Q: What does DFT (PBEsol) give for HfNbTaN3 in Amm2?
A: The formation energy is -1.4 eV/atom.

Task: estimate the PET-OMat-S (machine-learned potential) result for Fe2RuBiO6 in R3.
Answer: bulk modulus B 142 GPa

Q: What does PW91 give for a sheet of MoSe2 (molybdenum diselenide) (cell parameters taken from MoS2)?
A: The IP is 5.1 eV.

Q: What does SevenNet-0 (machine-learned potential) give for SnWMn in P63/mmc?
A: The volume per atom is 17 Å³ per atom.

Q: What does DFT (PBEsol) give for Sn6SiO8 in P63mc (remark: doubtful)?
A: The conduction-band effective mass is 0.35 m_0.

Task: estimate the DFT (PBEsol) result for Ni6MnO8 in R-3m (remark: doubtful: it includes the strain energy of another functional's geometry).
Answer: formation energy -0.9 eV/atom

Q: What does r2SCAN+D3(BJ) give for SnS2 in I-42d?
A: The calculated density is 3.736 g/cm3, the nearest-neighbor distance averaged over all atoms is 2.405 Å, the unit cell dimension a is 5.622 Å, the c is 10.28 Å and the minimum nearest-neighbour distance for Sn is 2.405 Å.
Measurements on SnS2 (P-3m1) find a density of 4.5 g/cm³ (288 to 298 K).

Q: What does PBE0 give for CuPt-type In0.5Ga0.5P?
A: The calculated minimum direct energy gap is 2.258 eV.
In the lab, In0.5Ga0.5P (R3m) shows a band gap of 1.8 eV (CuPt-ordered, 298 K, approximate, spontaneously ordered sample).